Calculated properties

DD-r2SCAN run on wurtzite AlN, zinc–silicon complex (Zn_Al–Si_Al), in its lowest form at each charge (remark: not checked against measurements) finished: lowest principal value of the elastic dipole (positive if it expands the crystal) (charge +1, Fermi level at the valence band top) = -1.6 eV, middle principal value of the elastic dipole (positive if it expands the crystal) (charge +1, Fermi level at the valence band top) = -0.7 eV, highest principal value of the elastic dipole (positive if it expands the crystal) (charge +1, Fermi level at the valence band top) = 4.3 eV
RPBE on r2SCAN geometries run on K atom dissolved interstitially in amorphous W39Si23N38, relaxed from the largest voids, mean over sites (remark: not checked against measurements; a learned potential made the glass; the glass settled further at some sites) finished: solution energy (against bulk K) = 0.81 eV
rev-vdW-DF2 run on sliding vdW heterobilayer (top layer MgBr2, bottom layer ZrSe2, 0° twist, initial stacking AbC AbC, final stacking AbC BcA), sites lettered from the bottom, anions in capitals, strained to a common lattice (remark: not checked against measurements; sensitive to the choice of valence shells) finished: interlayer binding energy (in AbC AbC stacking) = 15.51 meV/Å², sliding barrier (out of AbC AbC stacking) = 19.10 meV per unit cell, sliding barrier per area (out of AbC AbC stacking) = 1.534 meV/Å², sliding barrier (out of AbC BcA stacking) = 6.42 meV per unit cell, peak interlayer shear stress (out of AbC AbC stacking) = 309 MPa
r2SCAN+rVV10 run on In and Gd co-doped wurtzite AlN (8.33% and 8.33% of cation sites, respectively), stress-free, one quasi-random Al40In4Gd4N48 cell finished: mean Bader charge of Al = 2.49 e, mean Bader charge of In = 1.54 e, mean Bader charge of Gd = 1.85 e, mean Bader charge of N = -2.36 e
hybrid DFT (HSE06) run on C-type Y2O3, hydrogen–hafnium complex (H_i–Hf_Y), charge +1, spin 1/2, on the Y site with 6 O at a mean 2.28 Å, about C1 symmetry, nucleus: O with 4 Y at 2.27 to 2.33 Å and 1 H at 2.38 Å, 2.38 Å from the atom with the most spin (remark: this charge is never the stable one) finished: principal ¹⁷O hyperfine value (smallest in size) = -7.74 MHz, principal ¹⁷O hyperfine value (middle in size) = -7.88 MHz, principal ¹⁷O hyperfine value (largest in size) = -53.7 MHz, core-polarization part of the isotropic ¹⁷O hyperfine coupling = 13.0 MHz
DFT (r2SCAN) run on fcc Cu Σ5(210)[001] STGB (S on a host site at the boundary), one S atom per 0.14 nm² of boundary, pulled along its normal at 0 K with the lateral lattice held, 30-site bicrystal 3.6 Å across at its narrowest with boundaries 12 Å apart, strain counted from the clean bicrystal's length finished: distance between the Cu-S neighbours that the load stretches most (at 0% strain) = 2.47 Å, radius of the largest void, to the nearest nucleus (at 0% strain) = 2.0 Å
PBEsol on r2SCAN geometries run on Ti2AlC (P63/mmc), substitutional platinum on the carbon site (Pt_C) (remark: not checked against measurements) finished: solution energy (against bulk Pt and diamond) = 5.21 eV
rev-vdW-DF2//r2SCAN+rVV10 run on CrF3(01-12) at its fivefold site, reaction Cr* + 3 F* → Cr vacancy + CrF3(g) at a top Cr atom (originally bonded to 5 F), 1.27 nm² cell (remark: not checked against measurements; includes a rearrangement of the surface; its electronic state is in doubt) finished: desorption energy of the etch product = 4.70 eV
DFT (r2SCAN) run on Mo substituting for W at the (211) twin boundary in C11b WSi2, most stable site, one solute atom per 0.85 nm² finished: shortest Mo-Si distance from the solute = 2.48 Å, shortest Mo-W distance from the solute = 3.19 Å, Bader charge of the Mo solute = 0.18 e, Voronoi volume of the Mo solute = 13.8 Å³
LDA on rescaled PBEsol geometries run on Rh (Fm-3m), solute element W at the (111)-oriented free surface, unreconstructed, with the B step (close-packed, with a triangular microfacet), on the vicinal (332) surface with terraces 12.3 Å wide, one W per 8.0 Å of step, with W as an adatom on the terrace, in an hcp hollow finished: magnetic moment of W = 0.0 μB
LAK on r2SCAN geometries run on amorphous In-Ga oxide (In:Ga = 1:2), Ga atom (bonded to 4 O; 3.67 Å from the defect) at an O vacancy (charge +2; the missing O was bonded to 2 In and 1 Ga; nearest metals In at 2.2 Å, In at 2.3 Å, Ga at 2.8 Å, Ga at 3.3 Å and Ga at 3.5 Å) (remark: such values missed their lab check; a learned potential made the glass; includes a lasting rearrangement of the glass) finished: quadrupole coupling C_Q of ⁷¹Ga = 29.4 MHz
DFT (r2SCAN) run on substitutional boron on an copper site in a-Cu50Zr50, mean over sites (remark: a learned potential made the glass) finished: Bader charge of B = -1.54 e, Bader volume of B = 14.6 Å³, magnetic moment of B = 0 μB, distance from B to its nearest atom = 2.33 Å